* reaction Ta((CH3)3CN)(NH2)* → Ta((CH3)3CNH)(NH)* on N-terminated ε-TaN(10-11): harmonic transition-state theory on optB88-vdW//rev-vdW-DF2 (remark: the same calculation in rev-vdW-DF2 missed its lab check on barriers) lg(k_fwd/s⁻¹) at 200 °C -8.5, lg(k_fwd/s⁻¹) at 300 °C -4.8, lg(k_fwd/s⁻¹) at 400 °C -2.3, 300 °C reverse rate constant, log10(k/s⁻¹) -3.4
* H-transfer step from adsorbed CH2CHC(CCH)CHC to the Ru(10-15) surface, CH2CHC(CCH)CHC* → CHCHC(CCH)CHC* + H*: harmonic transition-state theory on RPBE//rev-vdW-DF2 lg(k_fwd/s⁻¹) at 200 °C 7.9, lg(k_fwd/s⁻¹) at 300 °C 8.8, lg(k_fwd/s⁻¹) at 400 °C 9.4, log10 of the backward rate constant in site⁻¹ s⁻¹ at 300 °C and unit coverages 7.5
* reaction RhCp(CO)* → Rh(CO)* + (Cp)* on Al/Rh-terminated RhAl(110): harmonic transition-state theory on optB88-vdW//rev-vdW-DF2 (remark: the same calculation in rev-vdW-DF2 missed its lab check on barriers) lg(k_fwd/s⁻¹) at 200 °C 4.9, lg(k_fwd/s⁻¹) at 300 °C 6.3, lg(k_fwd/s⁻¹) at 400 °C 7.4, log10 of the backward rate constant in site⁻¹ s⁻¹ at 300 °C and unit coverages 11.2
* elementary step Ru(C2H5)Cl3* + * → Ru(C2H4)Cl3* + H* on RuAl(100) with Al termination: harmonic transition-state theory on rev-vdW-DF2 (remark: this method missed its lab check on barriers) lg(k_fwd/s⁻¹) at 200 °C -1.4, lg(k_fwd/s⁻¹) at 300 °C 1.1, lg(k_fwd/s⁻¹) at 400 °C 2.8
* H-transfer step from adsorbed CHNH2 to the Ir(111) surface, CHNH2* → CHNH* + H*: harmonic transition-state theory on optB88-vdW//rev-vdW-DF2 (remark: the same calculation in rev-vdW-DF2 missed its lab check on barriers) lg(k_fwd/s⁻¹) at 200 °C 3.1, lg(k_fwd/s⁻¹) at 300 °C 4.9, lg(k_fwd/s⁻¹) at 400 °C 6.2, log10 of the backward rate constant in site⁻¹ s⁻¹ at 300 °C and unit coverages 3.4
* decomposition of adsorbed CH2NH to adsorbed CH2 and adsorbed NH on Ni/Si-terminated NiSi(111): harmonic transition-state theory on r2SCAN+rVV10//rev-vdW-DF2 (remark: the same calculation in rev-vdW-DF2 missed its lab check on barriers) lg(k_fwd/s⁻¹) at 200 °C 2.6, lg(k_fwd/s⁻¹) at 300 °C 4.6, lg(k_fwd/s⁻¹) at 400 °C 6.0, log10 of the backward rate constant in site⁻¹ s⁻¹ at 300 °C and unit coverages 0.0, log10 γ at 300 °C, γ = reaction probability per gas-surface collision 0.0
* the reaction CH2C(CH2)CCH* → CH2C(CH)CCH* + H* on Ru/Si-terminated CsCl-type RuSi(110): harmonic transition-state theory on rev-vdW-DF2 (remark: this method missed its lab check on barriers) lg(k_fwd/s⁻¹) at 200 °C 6.7, lg(k_fwd/s⁻¹) at 300 °C 8.0, lg(k_fwd/s⁻¹) at 400 °C 8.9, log10 of the backward rate constant in site⁻¹ s⁻¹ at 300 °C and unit coverages 9.5
* fragmentation of surface-bound AlCp(CH3CH(CH2)CH3)2 into Al(CH3CH(CH2)CH3)2 and cyclopentadienyl adsorbates on the aluminum/cobalt-terminated (110) facet of CoAl: harmonic transition-state theory on optB88-vdW//rev-vdW-DF2 (remark: the same calculation in rev-vdW-DF2 missed its lab check on barriers; the barrier may be too low, as DFT didn't follow the whole path) lg(k_fwd/s⁻¹) at 200 °C 7.8, lg(k_fwd/s⁻¹) at 300 °C 8.9, lg(k_fwd/s⁻¹) at 400 °C 9.6, log10 of the backward rate constant in site⁻¹ s⁻¹ at 300 °C and unit coverages 6.6, log10 γ at 300 °C, γ = reaction probability per gas-surface collision 0.0
* Al(CH3CH(CH3)O)I2* → AlI2* + CH3CH(CH3)O* on the Al-terminated γ-TiAl(110) surface: harmonic transition-state theory on rev-vdW-DF2 (remark: this method missed its lab check on barriers) lg(k_fwd/s⁻¹) at 200 °C 4.9, lg(k_fwd/s⁻¹) at 300 °C 6.4, lg(k_fwd/s⁻¹) at 400 °C 7.4, log10 of the backward rate constant in site⁻¹ s⁻¹ at 300 °C and unit coverages 8.8, log10 γ at 300 °C, γ = reaction probability per gas-surface collision 0.0
* C2 dissociation (C2* → 2 C*) on the Al termination of Al3Ta(110): harmonic transition-state theory on r2SCAN+rVV10//rev-vdW-DF2 (remark: the same calculation in rev-vdW-DF2 missed its lab check on barriers; a much lower path may exist) lg(k_fwd/s⁻¹) at 200 °C -12.5, lg(k_fwd/s⁻¹) at 300 °C -8.0, lg(k_fwd/s⁻¹) at 400 °C -4.9, log10 of the backward rate constant in site⁻¹ s⁻¹ at 300 °C and unit coverages 3.2
* reaction Ti(C6H6)2* → Ti(cyclo[CCHCHCHCHCH])(C6H6)* + H* on Si-terminated C54-TiSi2(111): harmonic transition-state theory on optB88-vdW//rev-vdW-DF2 (remark: the same calculation in rev-vdW-DF2 missed its lab check on barriers) lg(k_fwd/s⁻¹) at 200 °C 6.5, lg(k_fwd/s⁻¹) at 300 °C 7.5, lg(k_fwd/s⁻¹) at 400 °C 8.3, log10 of the backward rate constant in site⁻¹ s⁻¹ at 300 °C and unit coverages 2.2, log10 γ at 300 °C, γ = reaction probability per gas-surface collision -0.5
* H-transfer step from adsorbed AlH3Br to the W(110) surface, AlH3Br* → AlH2Br* + H*: harmonic transition-state theory on r2SCAN+rVV10//rev-vdW-DF2 (remark: the same calculation in rev-vdW-DF2 missed its lab check on barriers) lg(k_fwd/s⁻¹) at 200 °C 13.0, lg(k_fwd/s⁻¹) at 300 °C 13.0, lg(k_fwd/s⁻¹) at 400 °C 13.0, log10 of the backward rate constant in site⁻¹ s⁻¹ at 300 °C and unit coverages 10.0
* reaction COH* → OH* + C* on Al-terminated θ-CuAl2(001): harmonic transition-state theory on rev-vdW-DF2 (remark: this method missed its lab check on barriers) lg(k_fwd/s⁻¹) at 200 °C 8.7, lg(k_fwd/s⁻¹) at 300 °C 9.4, lg(k_fwd/s⁻¹) at 400 °C 9.9, log10 of the backward rate constant in site⁻¹ s⁻¹ at 300 °C and unit coverages -4.3
* Si2H6* + Cl* -> SiH3SiH2* + HCl* on Co/Si-terminated CoSi (100): harmonic transition-state theory on optB88-vdW//rev-vdW-DF2 (remark: the same calculation in rev-vdW-DF2 missed its lab check on barriers) log10 k_fwd (s⁻¹ per site, unit coverages) at 200 °C 4.8, log10 k_fwd (s⁻¹ per site, unit coverages) at 300 °C 6.2, log10 k_fwd (s⁻¹ per site, unit coverages) at 400 °C 7.2, log10 of the backward rate constant in site⁻¹ s⁻¹ at 300 °C and unit coverages 10.6
* reaction Pt(CH3)3(Cp)* + H* → Pt(CH3)3* + CpH* on Si-terminated PtSi(011) (axes b < a < c): harmonic transition-state theory on optB88-vdW//rev-vdW-DF2 (remark: the same calculation in rev-vdW-DF2 missed its lab check on barriers; the path may rise further; a much lower path may exist; only an estimate, as no saddle converged) log10 k_fwd (s⁻¹ per site, unit coverages) at 200 °C -1.2, log10 k_fwd (s⁻¹ per site, unit coverages) at 300 °C 1.0, log10 k_fwd (s⁻¹ per site, unit coverages) at 400 °C 2.6, log10 of the backward rate constant in site⁻¹ s⁻¹ at 300 °C and unit coverages -17.2
* C2H4* + O* → CH2CH* + OH* step on the (111) surface of Cu: harmonic transition-state theory on RPBE//rev-vdW-DF2 log10 k_fwd (s⁻¹ per site, unit coverages) at 200 °C 2.3, log10 k_fwd (s⁻¹ per site, unit coverages) at 300 °C 4.0, log10 k_fwd (s⁻¹ per site, unit coverages) at 400 °C 5.3, log10 of the backward rate constant in site⁻¹ s⁻¹ at 300 °C and unit coverages 6.1
* reaction MoH2Cp2* + H* → MoH2(Cp)* + CpH* on Si-terminated hexagonal MoSi2(10-11): harmonic transition-state theory on RPBE//rev-vdW-DF2 (remark: DFT didn't follow the whole path) log10 k_fwd (s⁻¹ per site, unit coverages) at 200 °C -3.2, log10 k_fwd (s⁻¹ per site, unit coverages) at 300 °C -0.4, log10 k_fwd (s⁻¹ per site, unit coverages) at 400 °C 1.6, log10 of the backward rate constant in site⁻¹ s⁻¹ at 300 °C and unit coverages -14.0
* reaction MoHCp2* → MoH(Cp)* + (Cp)* on Mo/N-terminated β-Mo2N(001): harmonic transition-state theory on r2SCAN+rVV10//rev-vdW-DF2 (remark: the same calculation in rev-vdW-DF2 missed its lab check on barriers; no saddle, as the path falls straight to the products) lg(k_fwd/s⁻¹) at 200 °C 12.6, lg(k_fwd/s⁻¹) at 300 °C 12.6, lg(k_fwd/s⁻¹) at 400 °C 12.7, log10 of the backward rate constant in site⁻¹ s⁻¹ at 300 °C and unit coverages 8.9
* bond scission of adsorbed SiIOH that gives OH* and SiI* on the Si-terminated (110) surface of Mo3Si: harmonic transition-state theory on r2SCAN+rVV10//rev-vdW-DF2 (remark: the same calculation in rev-vdW-DF2 missed its lab check on barriers) lg(k_fwd/s⁻¹) at 200 °C 6.4, lg(k_fwd/s⁻¹) at 300 °C 7.4, lg(k_fwd/s⁻¹) at 400 °C 8.1, log10 of the backward rate constant in site⁻¹ s⁻¹ at 300 °C and unit coverages 9.7
* surface reaction H2* + F* → HF* + H* on the Si-terminated tetragonal WSi2(112) surface: harmonic transition-state theory on optB88-vdW//rev-vdW-DF2 (remark: the same calculation in rev-vdW-DF2 missed its lab check on barriers) log10 k_fwd (s⁻¹ per site, unit coverages) at 200 °C -9.3, log10 k_fwd (s⁻¹ per site, unit coverages) at 300 °C -6.2, log10 k_fwd (s⁻¹ per site, unit coverages) at 400 °C -3.9, log10 of the backward rate constant in site⁻¹ s⁻¹ at 300 °C and unit coverages 5.7
* H-transfer step from adsorbed CH2C(O)CHC(C)O to the Rh(211) surface, CH2C(O)CHC(C)O* → CHC(O)CHC(C)O* + H*: harmonic transition-state theory on RPBE//rev-vdW-DF2 lg(k_fwd/s⁻¹) at 200 °C 2.9, lg(k_fwd/s⁻¹) at 300 °C 4.7, lg(k_fwd/s⁻¹) at 400 °C 6.0, log10 of the backward rate constant in site⁻¹ s⁻¹ at 300 °C and unit coverages 6.9
* the reaction CH3C(CH)O* → CH3CCH* + O* on Si-terminated CoSi2(111): harmonic transition-state theory on r2SCAN+rVV10//rev-vdW-DF2 (remark: the same calculation in rev-vdW-DF2 missed its lab check on barriers) lg(k_fwd/s⁻¹) at 200 °C -0.1, lg(k_fwd/s⁻¹) at 300 °C 2.1, lg(k_fwd/s⁻¹) at 400 °C 3.6, log10 of the backward rate constant in site⁻¹ s⁻¹ at 300 °C and unit coverages 2.9
* formation of cyclo[CH2CH2CH2CHCH]* and H* from cyclo[CH2CH2CH2CH2CH]* on the Mo(321) facet: harmonic transition-state theory on rev-vdW-DF2 (remark: this method missed its lab check on barriers) lg(k_fwd/s⁻¹) at 200 °C 12.3, lg(k_fwd/s⁻¹) at 300 °C 12.4, lg(k_fwd/s⁻¹) at 400 °C 12.5, log10 of the backward rate constant in site⁻¹ s⁻¹ at 300 °C and unit coverages 7.8
* reaction Ni(CH3CH(CH3)NC(CH3)NC(CH3)CH3)(iPr-amd)* → Ni(iPr-amd)* + CH3CH(CH3)NC(CH3)NC(CH3)CH3* on Al/Ni-terminated NiAl(110), iPr-amd: N,N'-diisopropylacetamidinate: harmonic transition-state theory on optB88-vdW//rev-vdW-DF2 (remark: the same calculation in rev-vdW-DF2 missed its lab check on barriers) lg(k_fwd/s⁻¹) at 200 °C 5.4, lg(k_fwd/s⁻¹) at 300 °C 7.0, lg(k_fwd/s⁻¹) at 400 °C 8.1, log10 of the backward rate constant in site⁻¹ s⁻¹ at 300 °C and unit coverages 3.7